GeSe5Sr4 [#79] (at the lattice parameters of Ca4GeSe5) was studied in DFT (PBEsol), where its calculated smallest direct gap equals 1.960 eV.

Within HSE06 hybrid DFT, Ga2InP3 [#156] (-1.6% (0001) biaxial strain) is found to have a calculated smallest direct gap of 1.946 eV.